First-principles data

1. Au adatom on a freestanding 2H-WS2 monolayer: rev-vdW-DF2 (remark: not checked against measurements) binding energy of the free neutral atom to the sheet (positive if bound) 0.83 eV
2. interstitial Cr inside the layer in free-standing monolayer 2H-MoSe2: r2SCAN+rVV10 (remark: the same atoms are lower as another defect; not checked against measurements) binding energy of the free neutral atom to the sheet (positive if bound) 0.31 eV